DFT results

Q: What does r²SCAN give for Al₄As₂GaSb₃ (Cm)?
A: The lattice constant a is 7.307 Å, the b is 4.233 Å, the c is 17.41 Å, the crystal density is 4.315 g/cc, the average nearest-neighbour interatomic distance is 2.542 Å and the average nearest-neighbor distance around Ga (CN = 4) is 2.621 Å.